Computed values

At the r2SCAN+rVV10 level, a C atom (in C9H24HfN3; bonded to 3 H and N; one of 3 alike) of the adsorbed product of the step Hf(NEtMe)4 → Hf(NEtMe)3* + NEtMe* on bare alpha-quartz SiO2 (0001) with a siloxane (Si–O–Si) bridged termination (adsorbed at a surface density of 0.70 × 10¹⁴ per cm²) (remark: the product may have lower forms) shows a shortest C–H bond of 1.09 Å, a largest bonded C–H distance of 1.10 Å, a bond distance R(C–N) of 1.45 Å and a height relative to the topmost heavy atom of the surface before adsorption of 5.2 Å.